Calculated properties

* S substituting for Ti at the (113) twin boundary in C54 TiSi2, 1.4 solute atoms per nm², with a the shortest axis and c the longest: r²SCAN (remark: not checked against measurements) segregation energy from the same sort of site in bulk TiSi2 (negative if bound) at the most stable site -2.29 eV